1. Ga2NAs(100) (space group Pmn21), 7.1-Å-thick slab: r2SCAN meta-GGA valence band maximum below the vacuum level 5.47 eV
2. rock-salt potassium fluoride(001), 10.6-Å-thick slab: HSE06 hybrid DFT valence band maximum below the vacuum level 7.55 eV [experiment: KF (Fm-3m): ionisation energy = 10.44 eV (photoelectric threshold)]
3. Cu2InAlO4(010) (space group C2/m), 4.6-Å-thick slab: vdW-DF-C09 valence band maximum below the vacuum level 4.92 eV
4. MgZn3S2Se2(11-20) (space group P3m1), 9.8-Å-thick slab: DFT-LDA valence band maximum below the vacuum level 6.04 eV
5. KScO2(11-20) (space group R-3m), 8.0-Å-thick slab: DFT (PBEsol) valence band maximum below the vacuum level 3.69 eV
6. ordered PbS0.5Se0.5(110) (space group P4/mmm), 9.0-Å-thick slab: DFT-LDA valence band maximum below the vacuum level 4.59 eV
7. Bi2O2Se (bismuth oxyselenide) (space group I4/mmm), (100) facet, 7.7-Å-thick slab: PW91 valence band maximum below the vacuum level 4.89 eV [experiment: Bi2O2Se (I4/mmm): ionisation energy = 5.1 eV (n-type, valence band level)]
8. alpha-Ga2O3 (space group R-3c), (0001) surface, 9.0 Å film: DFT-LDA valence band maximum below the vacuum level 7.25 eV